DFT results

Crystal, Space group, System, Method, Ionization potential [eV]
(100)-oriented orthorhombic Ag2GeTe3 surface, "Cmc21, orthorhombic", "AgTe-terminated, with GeTe beneath, from the bulk band edges", r2SCAN+rVV10, 4.91